{"compound": "T′-La₂CuO₄", "system": "vanadium-for-Cu substitution, 1 out of 5", "method": "optB88-vdW", "density of states within about 0.4 eV of the Fermi level [states/eV per atom]": 0.100, "spin polarisation near the Fermi level [%]": -1.85, "net spin moment of the cell [μB]": 0.988, "largest spin moment on one atom [μB]": 0.950}
{"compound": "Au3 Cu3 Zn5", "space_group": "#8", "method": "r2SCAN", "calculated band gap [eV]": 0.00}
{"compound": "Ir7 Ni1", "space_group": "#225", "system": "Pt(Ni) defect, 1 out of 4", "method": "r2SCAN", "remark": "doubtful", "substitution energy [eV]": 0.55}
{"compound": "Hg1 S1 Se2 Zn2", "space_group": "#119", "system": "(100) face, 6.0-Å-thick slab", "method": "AM05", "ionization energy [eV]": 5.25}